Relaxed structures from a DFT study of a Si vacancy near the interface of HfSiO4 on Si(001)

They can include metastable forms and reference structures, such as a clean host or a free molecule. Learned potentials proposed many of the starting structures, and made any amorphous part.

A periodic cell (H4Hf19O88Si122, charge -1, net moment 1 μB), relaxed in r2SCAN:
233
Lattice="10.8885 0 0 0 10.8885 0 -1.2979 0.0441 32.6726" pbc="T T T"
O 1.192 3.979 0.098
O 3.552 6.847 0.08
O 9.219 1.464 0.166
Si 0.229 5.261 0.487
Si 4.79 5.813 0.473
Si 5.588 10.282 0.475
Si 10.312 0.373 0.721
Si 8.074 2.533 0.655
Si 7.399 8.698 0.676
Si 2.277 2.951 0.806
Si 2.523 7.963 0.753
Si 9.296 4.222 1.747
Si 6.432 1.288 1.789
Si 6.405 6.926 1.843
Si 3.809 9.567 1.888
Si 1.033 1.437 2.05
Si 3.808 4.236 1.992
Si 9.132 9.626 1.959
Si 1.066 6.779 2.091
Si 7.858 5.531 3.108
Si 5.156 2.732 3.196
Si 2.442 0.033 3.273
Si 7.76 0.074 3.348
Si 10.564 2.874 3.288
Si 5.078 8.205 3.346
Si 10.531 8.224 3.27
Si 2.474 5.545 3.473
Si 6.532 4.143 4.526
Si 3.793 1.407 4.631
Si 9.189 1.47 4.602
Si 9.151 6.86 4.591
Si 1.071 9.557 4.63
Si 1.053 4.139 4.694
Si 6.384 9.601 4.741
Si 3.766 6.971 4.832
Si 10.572 0.067 5.918
Si 2.425 2.746 5.994
Si 7.862 2.813 5.959
Si 5.181 5.492 5.971
Si 10.551 5.52 5.965
Si 7.817 8.214 5.991
Si 4.985 0.05 6.164
Si 2.414 8.395 6.206
Si 1.049 1.375 7.297
Si 6.526 1.42 7.298
Si 3.831 4.102 7.315
Si 9.211 4.158 7.336
Si 1.042 6.85 7.32
Si 9.252 9.555 7.294
Si 6.456 6.888 7.381
Si 3.464 9.933 7.906
Si 7.886 0.021 8.635
Si 2.45 5.476 8.632
Si -0.288 2.749 8.666
Si 5.199 2.751 8.679
Si 7.857 5.504 8.728
Si -0.285 8.195 8.681
Si 5.06 8.288 8.759
Si 3.864 1.161 9.737
Si 1.296 9.52 9.774
Si 9.267 1.336 10.005
Si 1.15 4.067 9.991
Si 9.284 6.823 10.039
Si 6.548 4.076 10.06
Si 3.799 6.784 10.062
Si 6.593 9.526 10.053
Si 2.568 2.607 11.196
Si -0.155 10.822 11.207
Si 5.214 0.033 11.327
Si -0.206 5.448 11.345
Si 7.896 2.666 11.397
Si 5.178 5.429 11.401
Si 2.422 8.155 11.37
Si 7.94 8.156 11.418
Si 1.158 1.329 12.543
Si 9.288 4.086 12.636
Si 3.853 4.01 12.725
Si 3.863 9.532 12.655
Si 9.341 9.539 12.711
Si 6.524 1.321 12.811
Si 1.11 6.778 12.787
Si 6.528 6.804 12.751
Si -0.173 2.708 13.864
Si 7.895 5.373 14.02
Si 2.482 10.899 13.953
Si 2.512 5.405 14.125
Si -0.275 8.146 14.131
Si 5.192 8.229 14.103
Si 7.921 10.828 14.141
Si 5.187 2.705 14.202
Si 9.373 1.415 15.248
Si 1.094 3.996 15.368
Si 9.13 6.801 15.408
Si 1.2 9.541 15.367
Si 3.699 1.342 15.473
Si 6.635 4.04 15.539
Si 3.889 6.823 15.494
Si 6.568 9.471 15.638
Si -0.458 5.265 16.542
Si -0.082 0.167 16.579
Si 8.398 2.932 16.746
Si 5.66 5.846 16.676
Si 2.775 8.485 16.784
Si 4.934 10.757 16.794
Si 2.047 2.417 16.855
Si 7.352 7.519 16.856
O 9.401 4.166 17.211
O 0.935 1.248 17.374
O 3.892 9.595 17.508
H 10.024 10.305 17.593
O 0.358 6.124 17.66
O 5.374 0.792 18.091
O 8.239 2.016 18.065
H 5.279 5.501 18.069
O 2.4 2.969 18.342
O 2.101 8.178 18.256
O 7.643 7.517 18.483
Hf 0.594 7.143 19.275
O 3.158 0.621 19.592
Si 4.79 0.98 19.581
O -0.314 0.434 19.816
O 9.923 8.54 19.754
Hf 3.206 9.391 19.84
Hf 8.842 1.709 19.924
Hf 1.518 2.071 19.926
O 9.814 5.87 19.988
O -0.111 3.243 20.124
O 4.162 7.713 20.089
O 5.092 2.426 20.216
O 7.512 0.376 20.285
O 4.329 5.029 20.251
O 1.943 6.242 20.32
Hf 8.245 7.275 20.343
O 1.282 9.21 20.303
O 8.327 3.621 20.427
Si -0.221 9.824 20.482
O 5.204 10.519 20.454
Si 9.719 4.372 20.698
Si 3.514 6.355 20.733
Si 4.234 3.593 20.993
O 2.696 3.137 21.062
O 7.596 8.974 21.256
Si 6.622 10.352 21.423
O 7.041 6.21 21.647
O 1.38 0.93 21.863
O 3.171 9.746 22.035
O -0.618 9.881 22.046
O 9.335 1.643 22.089
O 9.961 4.717 22.276
O 3.616 6.562 22.315
O 9.289 7.345 22.337
O 4.889 3.859 22.492
O 6.91 0.562 22.637
O 5.738 9.236 22.598
Si 2.658 0.278 22.691
O 3.819 1.342 22.919
Si 8.019 1.661 23.102
Si 9.656 6.017 23.206
Hf 7.342 7.991 23.181
Hf -0.189 0.379 23.289
O 7.344 3.107 23.348
Hf 6.543 5.028 23.315
Hf 4.123 8.192 23.315
O 5.733 6.958 23.892
O 8.246 5.877 24.042
O 2.073 7.988 24.015
O 1.841 10.883 24.081
Hf 4.543 2.679 24.197
O 0.036 6.173 24.173
O 8.897 0.986 24.337
O 7.846 9.127 24.65
Si 1.331 6.816 24.875
O -0.245 10.017 24.945
O 5.659 1.311 25.015
O 5.607 4.373 25.165
O 2.427 5.663 25.217
O 3.965 9.207 25.165
O 2.985 3.113 25.335
Hf 1.731 9.435 25.718
Hf 8.854 10.318 25.789
Si 2.509 4.39 26.217
O 0.945 7.681 26.19
Si 5.894 1.099 26.578
Si 4.507 9.272 26.697
O 7.428 0.674 26.912
O 1.051 4.284 26.945
O 9.816 1.183 26.952
O 5.639 8.175 27.075
O 5.029 10.742 27.086
Hf 5.688 4.423 27.216
O 1.198 10.66 27.19
O 5.613 2.494 27.311
O 8.972 9.171 27.402
O 3.573 4.612 27.451
O 3.138 9.1 27.526
O 7.605 4.725 27.743
Si 0.196 0.785 27.82
O 1.105 2.026 28.419
Si 5.787 7.655 28.631
Hf 8.392 1.101 28.674
O 5.168 6.151 28.655
Hf 0.581 4.114 28.795
O 9.551 3.217 28.888
Si 8.465 8.893 28.904
Si 8.628 4.608 28.994
O 7.374 7.681 28.998
O 3.484 0.847 29.1
O -0.942 5.62 29.074
O -0.603 0.294 29.179
O 7.822 10.27 29.454
Si 2.266 1.711 29.621
O 5.231 3.815 29.556
O 4.898 8.573 29.599
Hf 3.664 5.056 29.733
O 1.604 5.739 29.651
Hf 3.337 9.779 29.693
O 7.158 2.08 29.782
O -1.103 8.518 29.832
O 2.384 3.329 29.91
O 1.593 8.814 29.941
O 7.705 4.556 30.336
Si 6.532 3.402 30.439
Hf 0.164 7.039 30.43
O 1.51 0.733 30.675
Hf 0.16 10.132 30.779
O 3.941 5.407 31.621
O 3.812 10.268 31.586
O -0.966 6.125 31.743
O 6.09 3.197 31.968
H 6.534 8.327 31.984
O 0.382 8.456 32.075
O -1.123 10.783 32.059
H 1.749 2.338 32.399

A periodic cell (H4Hf19O88Si122), relaxed in r2SCAN:
233
Lattice="10.8885 0 0 0 10.8885 0 -1.2979 0.0441 32.6726" pbc="T T T"
O 1.201 3.932 0.048
O 9.253 1.439 0.127
O 3.598 6.821 0.059
Si 0.254 5.223 0.443
Si 4.829 5.776 0.426
Si 5.627 10.242 0.436
Si 8.108 2.505 0.623
Si 7.431 8.649 0.61
Si 10.351 0.356 0.684
Si 2.274 2.884 0.743
Si 2.555 7.926 0.718
Si 6.487 1.238 1.748
Si 9.326 4.188 1.727
Si 6.456 6.872 1.788
Si 3.844 4.156 1.888
Si 3.849 9.525 1.852
Si 9.183 9.571 1.867
Si 1.034 1.422 2.048
Si 1.107 6.719 2.048
Si 5.206 2.699 3.121
Si 7.889 5.491 3.094
Si 10.544 8.158 3.192
Si 2.468 10.886 3.215
Si 7.852 0.026 3.274
Si 10.569 2.858 3.295
Si 5.134 8.143 3.284
Si 2.508 5.428 3.384
Si 3.825 1.404 4.529
Si 6.564 4.087 4.503
Si 1.063 9.507 4.519
Si 9.211 1.433 4.602
Si 9.191 6.818 4.573
Si 6.508 9.525 4.626
Si 1.073 4.111 4.691
Si 3.832 6.819 4.702
Si 5.125 0.034 5.934
Si 10.63 0.026 5.882
Si 2.453 2.692 5.953
Si 7.861 2.763 5.977
Si 5.213 5.413 5.967
Si 10.581 5.504 5.986
Si 2.413 8.214 5.955
Si 7.881 8.176 5.988
Si 1.258 1.165 7.273
Si 6.479 1.377 7.315
Si 3.809 4.054 7.314
Si 9.276 4.075 7.338
Si 1.069 6.873 7.334
Si 9.293 9.568 7.291
Si 3.596 9.746 7.285
Si 6.496 6.837 7.35
Si 7.885 0.015 8.635
Si 2.444 5.465 8.636
Si -0.168 2.619 8.655
Si 5.016 2.589 8.709
Si 7.893 5.457 8.731
Si 5.036 8.296 8.663
Si -0.134 8.358 8.705
Si 9.24 1.362 10.012
Si 6.449 4.03 10.038
Si 1.116 4.085 10.006
Si 3.766 6.838 10.029
Si 9.319 6.911 10.017
Si 6.521 9.555 10.018
Si 3.571 1.137 10.082
Si 1.323 9.787 10.099
Si -0.245 5.489 11.342
Si -0.284 0.033 11.39
Si 2.471 2.747 11.397
Si 7.848 2.698 11.392
Si 5.14 5.468 11.381
Si 2.451 8.202 11.441
Si 7.893 8.191 11.393
Si 5.157 10.897 11.398
Si 9.237 4.127 12.637
Si 1.078 1.406 12.684
Si 6.501 6.827 12.743
Si 6.48 1.361 12.827
Si 3.832 4.115 12.806
Si 1.067 6.816 12.801
Si 3.856 9.536 12.771
Si 9.24 9.555 12.779
Si 2.44 0.042 14.016
Si -0.257 2.787 13.951
Si 7.852 5.403 14.028
Si 5.153 2.75 14.232
Si 2.471 5.479 14.183
Si -0.324 8.172 14.154
Si 5.191 8.223 14.164
Si 7.847 10.863 14.188
Si 9.294 1.454 15.29
Si 1.055 4.059 15.417
Si 9.082 6.823 15.422
Si 1.144 9.561 15.402
Si 3.67 1.386 15.507
Si 6.603 4.081 15.567
Si 3.857 6.86 15.556
Si 6.535 9.495 15.69
Si -0.142 0.199 16.593
Si -0.503 5.312 16.583
Si 5.625 5.872 16.722
Si 8.35 2.971 16.796
Si 2.734 8.526 16.822
Si 4.9 10.792 16.822
Si 2.007 2.452 16.88
Si 7.324 7.544 16.891
O 9.363 4.203 17.243
O 0.889 1.281 17.348
O 3.848 9.641 17.518
H 9.967 10.353 17.62
O 0.304 6.2 17.676
O 5.356 0.816 18.112
O 8.193 2.056 18.108
H 5.266 5.501 18.113
O 2.073 8.211 18.288
O 2.361 2.983 18.368
O 7.635 7.531 18.504
Hf 0.575 7.175 19.318
O 3.144 0.646 19.618
Si 4.778 1.001 19.606
O -0.318 0.458 19.838
O 9.905 8.57 19.777
Hf 3.189 9.419 19.893
Hf 8.831 1.729 19.96
Hf 1.51 2.102 19.984
O 9.808 5.89 20.017
O 4.151 7.736 20.092
O 5.084 2.449 20.229
O -0.122 3.266 20.153
O 7.505 0.39 20.304
O 4.329 5.049 20.252
O 1.94 6.253 20.323
O 1.263 9.221 20.343
Hf 8.237 7.292 20.371
O 8.315 3.643 20.455
Si -0.236 9.85 20.51
O 5.195 10.54 20.474
Si 9.707 4.393 20.729
Si 3.511 6.372 20.736
Si 4.238 3.621 21.009
O 2.696 3.173 21.093
O 7.591 8.991 21.276
Si 6.615 10.366 21.444
O 7.038 6.227 21.661
O 1.381 0.952 21.889
O 9.329 1.665 22.109
O 3.162 9.762 22.053
O -0.633 9.91 22.073
O 9.95 4.734 22.305
O 3.614 6.573 22.317
O 9.287 7.365 22.355
O 4.898 3.882 22.501
O 5.729 9.249 22.61
Si 2.661 0.297 22.716
O 6.908 0.574 22.655
O 3.832 1.354 22.918
Si 8.015 1.673 23.125
Si 9.653 6.038 23.23
Hf 7.338 8.007 23.202
Hf -0.187 0.399 23.318
Hf 6.546 5.043 23.331
Hf 4.124 8.195 23.326
O 7.334 3.115 23.372
O 5.729 6.969 23.905
O 2.074 7.996 24.023
O 8.241 5.904 24.062
O 1.848 10.904 24.105
Hf 4.569 2.682 24.199
O 0.037 6.187 24.191
O 8.9 0.999 24.355
O 7.834 9.145 24.667
Si 1.339 6.82 24.885
O 5.675 1.307 25.015
O -0.237 10.023 24.957
O 5.615 4.385 25.168
O 2.439 5.665 25.21
O 3.972 9.214 25.164
O 3.004 3.113 25.326
Hf 1.743 9.434 25.728
Hf 8.86 10.325 25.8
Si 2.523 4.389 26.205
O 0.964 7.68 26.206
Si 5.909 1.1 26.579
Si 4.53 9.269 26.689
O 7.445 0.684 26.919
O 1.064 4.278 26.93
O -1.055 1.179 26.95
O 5.656 8.166 27.062
O 5.061 10.731 27.082
Hf 5.709 4.425 27.211
O 1.202 10.628 27.223
O 5.621 2.496 27.303
O 3.584 4.61 27.443
O 8.98 9.175 27.408
O 3.16 9.1 27.52
O 7.627 4.719 27.731
Si 0.208 0.779 27.821
O 1.133 2.019 28.393
O 5.187 6.146 28.64
Si 5.8 7.653 28.62
Hf 8.407 1.102 28.679
Hf 0.599 4.098 28.778
O 9.569 3.212 28.884
Si 8.472 8.894 28.907
Si 8.647 4.605 28.982
O 7.384 7.681 28.999
O 3.542 0.848 29.056
O -0.922 5.617 29.052
O -0.59 0.307 29.187
O 5.252 3.811 29.54
O 7.838 10.271 29.468
Si 2.314 1.699 29.573
O 1.621 5.72 29.635
O 4.906 8.57 29.584
Hf 3.68 5.048 29.695
Hf 3.346 9.78 29.659
O 7.174 2.08 29.783
O -1.087 8.513 29.824
O 2.41 3.311 29.891
O 1.614 8.774 29.919
O 7.724 4.56 30.325
Si 6.55 3.407 30.426
Hf 0.18 7.021 30.392
O 1.581 0.67 30.602
Hf 0.197 10.104 30.74
O 3.983 5.39 31.583
O 3.841 10.258 31.559
O -0.947 6.101 31.715
H 6.559 8.285 31.915
O 6.114 3.201 31.96
O -1.033 10.799 32.048
O 0.406 8.429 32.057
H 1.679 2.209 32.333

A periodic cell (H4Hf19O88Si122), relaxed in r2SCAN:
233
Lattice="10.8885 0 0 0 10.8885 0 -1.2979 0.0441 32.6726" pbc="T T T"
O 9.248 1.445 0.148
O 1.203 3.949 0.058
O 3.601 6.824 0.079
Si 4.834 5.779 0.438
Si 5.628 10.252 0.438
Si 0.253 5.237 0.453
Si 8.104 2.515 0.639
Si 7.442 8.666 0.611
Si 10.351 0.367 0.704
Si 2.274 2.89 0.739
Si 2.559 7.932 0.732
Si 9.329 4.205 1.73
Si 6.472 1.248 1.756
Si 6.469 6.887 1.785
Si 3.847 4.147 1.892
Si 3.855 9.537 1.86
Si 9.187 9.584 1.887
Si 1.038 1.441 2.06
Si 1.109 6.73 2.063
Si 7.894 5.506 3.096
Si 2.472 0.012 3.223
Si 5.192 2.694 3.152
Si 10.559 8.18 3.218
Si 7.838 0.041 3.276
Si 10.577 2.889 3.299
Si 5.154 8.16 3.282
Si 2.513 5.419 3.378
Si 6.564 4.098 4.502
Si 1.083 9.536 4.55
Si 3.808 1.396 4.579
Si 9.195 1.466 4.573
Si 9.197 6.833 4.578
Si 6.511 9.545 4.648
Si 1.083 4.13 4.715
Si 3.855 6.807 4.668
Si 10.587 0.073 5.849
Si 2.453 8.178 5.919
Si 5.132 0.034 5.976
Si 2.446 2.712 5.994
Si 7.869 2.792 5.972
Si 5.231 5.428 5.963
Si 10.581 5.533 6.001
Si 7.892 8.184 5.997
Si 1.042 1.337 7.301
Si 6.506 1.403 7.315
Si 3.82 4.095 7.317
Si 1.092 6.912 7.33
Si 3.751 9.537 7.318
Si 9.306 9.603 7.276
Si 9.242 4.135 7.355
Si 6.541 6.814 7.367
Si 7.891 0.02 8.637
Si 2.438 5.487 8.644
Si 2.112 10.608 8.639
Si -0.284 2.724 8.685
Si 5.096 2.682 8.692
Si 7.964 5.542 8.746
Si 5.127 8.187 8.695
Si 0.048 8.571 8.667
Si 3.645 1.225 9.973
Si 9.29 1.284 10.036
Si 1.102 4.112 10.013
Si 6.508 4.092 10.04
Si 9.438 7.039 10.001
Si 6.539 9.549 10.025
Si 3.687 6.893 10.061
Si -0.239 5.525 11.348
Si 2.47 2.731 11.354
Si 7.863 2.673 11.418
Si 5.114 5.485 11.409
Si 7.921 8.202 11.398
Si -0.228 10.751 11.403
Si 5.131 10.899 11.354
Si 2.291 8.249 11.481
Si 1.096 1.339 12.626
Si 9.246 4.131 12.626
Si 6.509 6.832 12.736
Si 3.806 9.54 12.725
Si 6.458 1.337 12.815
Si 3.816 4.091 12.799
Si 9.233 9.547 12.822
Si 1.066 6.792 12.852
Si -0.253 2.749 13.907
Si 2.445 0.04 14.028
Si 7.853 5.397 14.035
Si 5.171 8.226 14.134
Si 5.144 2.732 14.232
Si 2.47 5.441 14.205
Si -0.338 8.149 14.194
Si 7.822 10.862 14.208
Si 9.298 1.446 15.278
Si 1.043 4.013 15.41
Si 1.141 9.552 15.408
Si 3.666 1.379 15.522
Si 9.074 6.805 15.452
Si 3.856 6.851 15.54
Si 6.599 4.065 15.561
Si 6.511 9.482 15.691
Si -0.148 0.188 16.598
Si -0.507 5.28 16.59
Si 5.616 5.855 16.714
Si 8.349 2.952 16.797
Si 2.729 8.511 16.826
Si 4.889 10.779 16.835
Si 1.996 2.432 16.894
Si 7.307 7.531 16.9
O 9.357 4.179 17.26
O 0.88 1.261 17.37
O 3.837 9.628 17.533
H 9.946 10.341 17.613
O 0.321 6.151 17.681
O 5.349 0.803 18.123
O 8.186 2.027 18.101
H 5.236 5.486 18.101
O 2.067 8.183 18.288
O 2.352 2.973 18.377
O 7.607 7.527 18.515
Hf 0.568 7.151 19.315
O 3.135 0.634 19.626
Si 4.768 0.989 19.617
O -0.331 0.441 19.84
O 9.898 8.55 19.776
Hf 3.181 9.405 19.896
Hf 8.82 1.711 19.959
Hf 1.499 2.088 19.99
O 9.793 5.874 20.014
O 4.139 7.721 20.101
O 5.074 2.437 20.238
O -0.133 3.251 20.155
O 7.492 0.377 20.309
O 4.316 5.036 20.26
O 1.926 6.241 20.338
O 1.256 9.208 20.339
Hf 8.225 7.281 20.377
O 8.304 3.626 20.453
Si -0.246 9.832 20.51
O 5.184 10.526 20.483
Si 9.694 4.378 20.728
Si 3.498 6.359 20.747
Si 4.226 3.609 21.017
O 2.684 3.159 21.101
O 7.584 8.98 21.285
Si 6.605 10.354 21.452
O 7.029 6.215 21.667
O 1.37 0.937 21.894
O 9.319 1.648 22.11
O 3.152 9.749 22.059
O -0.638 9.892 22.074
O 9.939 4.721 22.303
O 3.605 6.559 22.327
O 9.279 7.351 22.358
O 4.887 3.87 22.508
O 5.721 9.237 22.618
Si 2.651 0.284 22.721
O 6.898 0.563 22.662
O 3.819 1.341 22.927
Si 8.007 1.661 23.127
Si 9.645 6.025 23.232
Hf 7.331 7.995 23.209
Hf -0.198 0.383 23.32
Hf 6.537 5.03 23.337
Hf 4.115 8.183 23.333
O 7.329 3.105 23.373
O 5.721 6.957 23.912
O 2.064 7.987 24.028
O 8.233 5.892 24.066
O 1.836 10.891 24.11
Hf 4.555 2.672 24.206
O 0.028 6.174 24.194
O 8.892 0.987 24.358
O 7.827 9.134 24.674
Si 1.33 6.81 24.889
O 5.667 1.302 25.023
O -0.248 10.012 24.964
O 5.607 4.373 25.174
O 2.432 5.657 25.216
O 3.961 9.204 25.171
O 2.994 3.105 25.338
Hf 1.731 9.425 25.734
Hf 8.851 10.316 25.807
Si 2.516 4.384 26.214
O 0.953 7.669 26.21
Si 5.9 1.093 26.587
Si 4.52 9.262 26.695
O 7.436 0.677 26.926
O 1.057 4.277 26.94
O -1.064 1.174 26.957
O 5.647 8.16 27.07
O 5.051 10.725 27.087
Hf 5.702 4.418 27.218
O 1.191 10.621 27.23
O 5.616 2.489 27.314
O 8.973 9.17 27.418
O 3.579 4.605 27.451
O 3.151 9.094 27.528
O 7.62 4.716 27.738
Si 0.199 0.774 27.828
O 1.126 2.014 28.398
O 5.181 6.141 28.649
Si 5.792 7.649 28.629
Hf 8.399 1.1 28.685
Hf 0.594 4.096 28.787
O 9.563 3.211 28.891
Si 8.464 8.893 28.917
Si 8.642 4.605 28.988
O 7.375 7.679 29.009
O 3.535 0.844 29.059
O -0.926 5.616 29.061
O -0.599 0.307 29.196
O 7.831 10.27 29.476
Si 2.308 1.695 29.577
O 5.247 3.807 29.551
O 1.617 5.718 29.645
O 4.895 8.565 29.592
Hf 3.676 5.045 29.704
Hf 3.337 9.777 29.664
O 7.171 2.079 29.796
O -1.096 8.514 29.837
O 2.404 3.307 29.897
O 1.603 8.773 29.926
O 7.72 4.56 30.332
Si 6.546 3.407 30.437
Hf 0.178 7.024 30.398
O 1.576 0.665 30.606
Hf 0.188 10.105 30.752
O 3.979 5.392 31.592
O 3.838 10.259 31.563
O -0.95 6.113 31.724
H 6.58 8.314 31.916
O 6.113 3.205 31.972
O 0.41 8.433 32.069
O -1.032 10.807 32.069
H 1.662 2.212 32.322

A periodic cell (H4Hf19O88Si122), relaxed in r2SCAN:
233
Lattice="10.8885 0 0 0 10.8885 0 -1.2979 0.0441 32.6726" pbc="T T T"
O 1.229 3.944 0.099
O 3.597 6.829 0.095
O 9.242 1.426 0.183
Si 0.266 5.223 0.492
Si 4.825 5.783 0.468
Si 5.623 10.253 0.473
Si 10.356 0.349 0.719
Si 8.105 2.506 0.662
Si 7.441 8.668 0.666
Si 2.314 2.919 0.808
Si 2.548 7.926 0.756
Si 6.471 1.254 1.801
Si 9.34 4.183 1.761
Si 6.45 6.888 1.824
Si 3.833 9.539 1.879
Si 9.201 9.579 1.932
Si 3.842 4.208 1.996
Si 1.067 1.417 2.059
Si 1.119 6.71 2.119
Si 7.895 5.498 3.104
Si 5.181 2.703 3.2
Si 2.473 0.005 3.27
Si 7.853 0.04 3.317
Si 10.609 2.847 3.313
Si 5.106 8.162 3.311
Si 10.583 8.178 3.267
Si 2.506 5.458 3.523
Si 6.562 4.113 4.517
Si 3.802 1.388 4.633
Si 9.243 1.442 4.62
Si 9.204 6.812 4.583
Si 1.099 9.541 4.63
Si 6.484 9.537 4.644
Si 1.094 4.035 4.79
Si 3.812 6.93 4.821
Si 7.917 2.813 5.948
Si 10.588 0.011 5.956
Si 5.178 0.067 6.007
Si 5.193 5.433 5.968
Si 10.609 5.506 5.986
Si 7.835 8.147 5.956
Si 2.412 2.564 6.149
Si 2.468 8.386 6.179
Si 6.58 1.44 7.286
Si 3.814 4.064 7.317
Si 9.264 4.132 7.341
Si 1.074 6.883 7.338
Si 9.202 9.525 7.265
Si 6.511 6.806 7.353
Si 1.026 1.107 7.568
Si 3.841 9.869 7.619
Si 7.888 0.023 8.637
Si 2.447 5.471 8.629
Si -0.299 2.708 8.713
Si 5.207 2.74 8.659
Si 7.891 5.465 8.73
Si -0.327 8.215 8.654
Si 5.17 8.23 8.722
Si 3.885 1.136 9.715
Si 1.005 9.768 9.762
Si 9.165 1.399 10.049
Si 1.136 4.073 9.99
Si 9.273 6.83 10.041
Si 3.752 6.861 10.014
Si 6.495 4.117 10.061
Si 6.604 9.527 10.056
Si 2.538 2.594 11.176
Si 2.379 8.335 11.241
Si 5.212 0.035 11.324
Si -0.216 5.469 11.339
Si -0.34 10.898 11.325
Si 7.82 2.736 11.425
Si 5.111 5.49 11.379
Si 7.921 8.154 11.428
Si 1.115 1.361 12.556
Si 9.261 4.128 12.641
Si 3.825 9.577 12.642
Si 3.813 4.036 12.699
Si 6.484 6.821 12.746
Si 1.085 6.885 12.706
Si 6.475 1.363 12.819
Si 9.243 9.55 12.777
Si -0.204 2.755 13.873
Si 2.445 0.044 13.957
Si 7.858 5.403 14.023
Si 2.472 5.474 14.067
Si -0.304 8.175 14.132
Si 5.149 8.255 14.087
Si 5.138 2.748 14.202
Si 7.845 10.863 14.168
Si 9.33 1.446 15.235
Si 1.066 4.064 15.349
Si 9.091 6.833 15.406
Si 1.166 9.567 15.366
Si 3.659 1.382 15.473
Si 6.604 4.066 15.542
Si 3.852 6.854 15.477
Si 6.509 9.499 15.643
Si -0.492 5.305 16.542
Si -0.124 0.199 16.561
Si 5.619 5.875 16.665
Si 2.01 2.464 16.846
Si 8.373 2.956 16.752
Si 2.738 8.513 16.784
Si 4.89 10.791 16.794
Si 7.315 7.548 16.86
O 9.377 4.192 17.199
O 0.887 1.298 17.321
O 3.852 9.627 17.491
H 9.989 10.344 17.584
O 0.325 6.165 17.65
O 5.349 0.814 18.087
O 8.226 2.036 18.064
H 5.222 5.531 18.054
O 2.363 2.99 18.338
O 2.072 8.199 18.25
O 7.617 7.54 18.477
Hf 0.578 7.162 19.283
O 3.143 0.643 19.592
Si 4.776 1 19.584
O -0.318 0.451 19.813
O 9.906 8.56 19.75
Hf 8.833 1.723 19.931
Hf 3.19 9.414 19.865
Hf 1.512 2.102 19.952
O 9.8 5.886 19.986
O -0.123 3.263 20.129
O 4.15 7.731 20.061
O 5.083 2.445 20.214
O 4.331 5.047 20.243
O 7.501 0.392 20.284
O 1.94 6.254 20.305
Hf 8.23 7.292 20.345
O 1.266 9.215 20.311
O 8.315 3.635 20.426
Si -0.235 9.841 20.483
O 5.192 10.538 20.454
Si 9.704 4.39 20.701
Si 3.512 6.374 20.717
Si 4.237 3.618 20.996
O 2.696 3.167 21.07
O 7.587 8.99 21.256
Si 6.612 10.367 21.425
O 7.037 6.225 21.645
O 1.378 0.949 21.868
O 3.163 9.76 22.034
O -0.629 9.901 22.047
O 9.328 1.657 22.09
O 9.948 4.734 22.276
O 3.617 6.588 22.297
O 9.285 7.363 22.333
O 4.893 3.878 22.492
O 6.905 0.573 22.639
O 5.728 9.249 22.599
Si 2.657 0.294 22.696
O 3.823 1.353 22.916
Si 8.015 1.67 23.108
Si 9.654 6.037 23.206
Hf 7.339 8.006 23.183
Hf -0.191 0.39 23.296
Hf 6.545 5.041 23.319
Hf 4.123 8.198 23.323
O 7.335 3.113 23.357
O 5.729 6.968 23.893
O 8.243 5.901 24.042
O 2.076 7.99 24.016
O 1.842 10.892 24.083
Hf 4.563 2.68 24.196
O 0.038 6.184 24.168
O 8.897 0.993 24.34
O 7.84 9.138 24.655
Si 1.334 6.817 24.877
O -0.241 10.022 24.946
O 5.667 1.307 25.021
O 5.62 4.381 25.169
O 2.429 5.661 25.221
O 3.962 9.206 25.179
O 3.008 3.115 25.335
Hf 1.734 9.435 25.715
Hf 8.857 10.321 25.793
Si 2.523 4.388 26.219
O 0.952 7.683 26.193
Si 5.903 1.095 26.585
Si 4.517 9.265 26.707
O 7.44 0.676 26.921
O -1.059 1.173 26.96
O 1.067 4.271 26.952
O 5.645 8.161 27.079
O 5.05 10.73 27.092
Hf 5.707 4.42 27.214
O 1.211 10.645 27.201
O 5.621 2.492 27.316
O 8.984 9.171 27.405
O 3.587 4.609 27.456
O 3.155 9.094 27.549
O 7.623 4.712 27.75
Si 0.209 0.773 27.826
O 1.124 2.01 28.423
Si 5.803 7.641 28.634
Hf 8.406 1.089 28.683
O 5.189 6.134 28.663
Hf 0.599 4.093 28.799
O 9.567 3.203 28.897
Si 8.48 8.883 28.905
Si 8.643 4.594 29.001
O 7.39 7.67 28.998
O 3.512 0.828 29.1
O -0.926 5.606 29.086
O -0.586 0.281 29.188
O 7.841 10.257 29.468
Si 2.292 1.691 29.617
O 5.246 3.796 29.574
O 4.917 8.555 29.611
Hf 3.683 5.036 29.727
O 1.618 5.717 29.663
Hf 3.355 9.759 29.689
O 7.176 2.064 29.799
O -1.084 8.5 29.832
O 2.404 3.308 29.913
O 1.614 8.78 29.961
O 7.722 4.544 30.345
Si 6.551 3.389 30.449
Hf 0.174 7.012 30.427
O 1.543 0.699 30.667
Hf 0.187 10.104 30.768
O 3.965 5.372 31.625
O 3.849 10.256 31.592
O -0.946 6.098 31.761
O 6.124 3.185 31.987
H 6.568 8.303 31.971
O 0.392 8.422 32.095
O -1.069 10.779 32.064
H 1.791 2.296 32.411
